Simulation summary

DD-r²SCAN predicts that an Al–vacancy defect pair (Al_{Si}–V_{C}) in 4H-SiC (hexagonal C site plus cubic (k) Si site, M(q = 0) = 1 μ_B, M(q = -1) = 0 μ_B) (remark: the spin is unsure; a lower electronic state was found; such values missed their lab check) has a vertical transition energy for radiative electron capture, initial charge state 0 of 0.36 eV, a vertical photoionisation energy for electron release from charge state -1 of 1.45 eV, a vertical emission energy for radiative capture of a hole by the defect in charge state -1 of 2.05 eV and a vertical absorption energy for exciting a valence band electron to the defect at charge 0 of 3.14 eV. r2SCAN meta-GGA gives a Zn–vacancy defect pair (Zn_{Ga}–V_{N}) in GaN (net magnetization 0 μB (q = +2), 1 μB (q = +1)) (remark: one charge is never the lowest (negative U); such energies were too low in their lab check) a vertical transition energy for radiative electron capture, initial charge state +2 of 1.08 eV and a vertical absorption energy for exciting a valence band electron to the defect at charge +2 of 1.29 eV. HISS predicts that a Ti dopant on a Hf site in ordered Hf0.5Zr0.5O2 [Pc, #7] (net magnetization 1 μB (q = -1), 2 μB (q = -2)) (remark: the host also self-traps holes; such values missed their lab check) has a vertical emission energy for radiative capture of a hole by the defect in charge state -2 of 4.58 eV. r2SCAN meta-GGA gives a Pb dopant on a Cd site in CdTe (net magnetization 0 μB (q = +2), 1 μB (q = +1)) (remark: one charge would lose its carrier to a band; such energies were too low in their lab check) a vertical transition energy for radiative electron capture, initial charge state +2 of 1.13 eV. DD-r²SCAN gives a vacancy of Si next to interstitial H in α-quartz SiO2 [P3221] (net spin 1 μB at charge -2 and 0 μB at charge -3, in a metastable form at charge -2) (remark: one charge is never the lowest (negative U); an unsure charge correction; such values missed their lab check) a vertical transition energy for radiative electron capture, initial charge state -2 of 2.95 eV, a vertical photoionisation energy for electron release from charge state -3 of 5.86 eV, a vertical emission energy for radiative capture of a hole by the defect in charge state -3 of 4.72 eV and a vertical absorption energy for exciting a valence band electron to the defect at charge -2 of 7.63 eV. DD-r²SCAN predicts that a vacancy–vacancy defect pair (V_{O}–V_{Zn}) in ZnO (net magnetization 1 μB (q = +1), 0 μB (q = 0)) (remark: such values missed their lab check) has a vertical transition energy for radiative electron capture, initial charge state +1 of 1.41 eV, a vertical photoionisation energy for electron release from charge state 0 of 3.14 eV, a vertical emission energy for radiative capture of a hole by the defect in charge state 0 of 0.21 eV and a vertical absorption energy for exciting a valence band electron to the defect at charge +1 of 1.94 eV. HSE06 hybrid DFT gives Ti on Y's site in cubic Y2O3 [Ia-3] (on the Y site with 6 O neighbours at a mean 2.28 Å, net spin 1 μB at charge 0 and 2 μB at charge -1) (remark: the host also self-traps holes; such energies were too low in their lab check) a vertical emission energy for radiative capture of a hole by the defect in charge state -1 of 3.97 eV. DD-r²SCAN gives K on Ga's site in beta-Ga2O3 [C2/m] (on the Ga site with 4 O neighbours at a mean 1.84 Å, net spin 4 μB at charge +2 and 3 μB at charge +1, in a metastable form at charge +1) (remark: the same atoms are lower as another defect; the spin is unsure; such values missed their lab check) a vertical transition energy for radiative electron capture, initial charge state +2 of 3.10 eV. HISS predicts that a Li–Sn defect pair (Li_{Zn}–Sn_{Ga}) in ZnGaInO4 [P2/m, #10] (cation-ordered cell, M = 1 μB at charge +1, M = 0 μB at charge 0) (remark: such values missed their lab check) has a vertical transition energy for radiative electron capture, initial charge state +1 of 1.87 eV and a vertical absorption energy for exciting a valence band electron to the defect at charge +1 of 2.17 eV. DD-r²SCAN gives a H interstitial in molybdenite (MoS2) [P63/mmc, #194] (net magnetization 1 μB (q = 0), 0 μB (q = -1)) (remark: such values missed their lab check) a vertical transition energy for radiative electron capture, initial charge state 0 of 0.14 eV, a vertical photoionisation energy for electron release from charge state -1 of 0.34 eV, a vertical emission energy for radiative capture of a hole by the defect in charge state -1 of 1.03 eV and a vertical absorption energy for exciting a valence band electron to the defect at charge 0 of 1.22 eV. r2SCAN meta-GGA predicts that a Tc dopant on an In site in bixbyite In2O3 (6-fold O-coordinated In site, mean distance 2.19 Å, total magnetic moment 1 μB for q = +3 and 2 μB for q = +2) (remark: such energies were too low in their lab check) has a vertical transition energy for radiative electron capture, initial charge state +3 of 0.52 eV. HSE06 hybrid DFT gives a vacancy–vacancy defect pair (V_{C}–V_{C}) in cubic diamond (C) (net magnetization 1 μB (q = +1), 2 μB (q = 0)) (remark: the spin is unsure; such energies were too low in their lab check) a vertical transition energy for radiative electron capture, initial charge state +1 of 4.19 eV, a vertical photoionisation energy for electron release from charge state 0 of 4.40 eV, a vertical emission energy for radiative capture of a hole by the defect in charge state 0 of 0.89 eV and a vertical absorption energy for exciting a valence band electron to the defect at charge +1 of 1.11 eV. r2SCAN meta-GGA predicts that a Se dopant on an O site in monoclinic ZrO2 (3-fold Zr-coordinated O site, mean distance 2.09 Å, total magnetic moment 0 μB for q = +8 and 1 μB for q = +7) (remark: it has rearranged away from the named sites; one charge is never the lowest (negative U); an unsure charge correction; such energies were too low in their lab check) has a vertical transition energy for radiative electron capture, initial charge state +8 of 2.06 eV. DD-r²SCAN gives an Al dopant on a Hf site in ferroelectric orthorhombic HfO2 (net magnetization 2 μB (q = +1), 1 μB (q = 0)) (remark: the same atoms are lower as another defect; such values missed their lab check) a vertical transition energy for radiative electron capture, initial charge state +1 of 4.55 eV and a vertical absorption energy for exciting a valence band electron to the defect at charge +1 of 2.32 eV. r2SCAN meta-GGA gives an Au–Cr defect pair (Au_{Si}–Cr_{i}) in Si (net magnetization 2 μB (q = +1), 3 μB (q = 0)) (remark: may be a broken-symmetry spin state; such energies were too low in their lab check) a vertical transition energy for radiative electron capture, initial charge state +1 of 0.59 eV, a vertical photoionisation energy for electron release from charge state 0 of 0.72 eV, a vertical emission energy for radiative capture of a hole by the defect in charge state 0 of 0.06 eV and a vertical absorption energy for exciting a valence band electron to the defect at charge +1 of 0.18 eV. DD-r²SCAN predicts that a Re dopant on a Ti site in rutile TiO2 (spin magnetic moments of 2 and 3 μB in charge states +1 and 0, respectively, metastable in charge state +1) (remark: depends on the cell's size; such values missed their lab check) has a vertical transition energy for radiative electron capture, initial charge state +1 of 0.39 eV and a vertical photoionisation energy for electron release from charge state 0 of 1.97 eV. HSE06 hybrid DFT gives a B antisite on the N site in c-BN (net magnetization 0 μB (q = +4), 1 μB (q = +3)) (remark: one charge is never the lowest (negative U); an unsure charge correction; such energies were too low in their lab check) a vertical transition energy for radiative electron capture, initial charge state +4 of 3.33 eV and a vertical absorption energy for exciting a valence band electron to the defect at charge +4 of 2.46 eV. r2SCAN meta-GGA gives a Mo dopant on an Al site in corundum (Al2O3) (net magnetization 2 μB (q = +1), 3 μB (q = 0)) (remark: such energies were too low in their lab check) a vertical transition energy for radiative electron capture, initial charge state +1 of 3.34 eV, a vertical photoionisation energy for electron release from charge state 0 of 5.46 eV, a vertical emission energy for radiative capture of a hole by the defect in charge state 0 of 1.69 eV and a vertical absorption energy for exciting a valence band electron to the defect at charge +1 of 3.81 eV. HISS gives a S dopant on an O site in α-quartz GeO2 (spin magnetic moments of 0 and 1 μB in charge states +2 and +1, respectively, metastable in charge state +1) (remark: it has rearranged away from the named sites; the same atoms are lower as another defect; such values missed their lab check) a vertical transition energy for radiative electron capture, initial charge state +2 of 1.25 eV, a vertical photoionisation energy for electron release from charge state +1 of 5.09 eV, a vertical emission energy for radiative capture of a hole by the defect in charge state +1 of 1.82 eV and a vertical absorption energy for exciting a valence band electron to the defect at charge +2 of 5.66 eV. HSE06 hybrid DFT predicts that a F dopant on an O site in Si2N2O [Cmc21, #36] (spin magnetic moments of 1 and 0 μB in charge states 0 and -1, respectively, metastable in charge state -1) (remark: one charge is never the lowest (negative U); such energies were too low in their lab check) has a vertical transition energy for radiative electron capture, initial charge state 0 of 0.58 eV, a vertical photoionisation energy for electron release from charge state -1 of 3.45 eV, a vertical emission energy for radiative capture of a hole by the defect in charge state -1 of 3.14 eV and a vertical absorption energy for exciting a valence band electron to the defect at charge 0 of 6.02 eV. HSE06 hybrid DFT gives F on O's site in hexagonal La2O3 [P-3m1] (on the O site with 6 La neighbours at a mean 2.73 Å, net spin 0 μB at charge +1 and 1 μB at charge 0) (remark: the host also self-traps holes; such energies were too low in their lab check) a vertical emission energy for radiative capture of a hole by the defect in charge state 0 of 3.98 eV. HSE06 hybrid DFT predicts that C on Si's site next to C on Si's site in β-Si3N4 [P63/m] (net spin 0 μB at charge 0 and 1 μB at charge -1, in a metastable form at charge -1) (remark: one charge is never the lowest (negative U); the pair isn't bound at some charges; such energies were too low in their lab check) has a vertical transition energy for radiative electron capture, initial charge state 0 of 1.20 eV, a vertical photoionisation energy for electron release from charge state -1 of 3.06 eV, a vertical emission energy for radiative capture of a hole by the defect in charge state -1 of 2.71 eV and a vertical absorption energy for exciting a valence band electron to the defect at charge 0 of 4.57 eV. r2SCAN meta-GGA predicts that a Na dopant on an Al site in AlN (net magnetization 3 μB (q = +1), 2 μB (q = 0)) (remark: the spin is unsure; such energies were too low in their lab check) has a vertical transition energy for radiative electron capture, initial charge state +1 of 4.03 eV, a vertical photoionisation energy for electron release from charge state 0 of 4.88 eV and a vertical absorption energy for exciting a valence band electron to the defect at charge +1 of 0.88 eV. DD-r²SCAN gives Ir on Ti's site in tetragonal SrTiO3 [I4/mcm] (net spin 1 μB at charge 0 and 0 μB at charge -1) (remark: depends on the cell's size; may include a distortion of the host itself; such values missed their lab check) a vertical transition energy for radiative electron capture, initial charge state 0 of 0.85 eV, a vertical photoionisation energy for electron release from charge state -1 of 2.45 eV, a vertical emission energy for radiative capture of a hole by the defect in charge state -1 of 1.30 eV and a vertical absorption energy for exciting a valence band electron to the defect at charge 0 of 2.90 eV.